Computed values

* Ag$_4$Pd$_2$GaAl [P-6m2]: PBEsol volume per atom 16.7 Å³/atom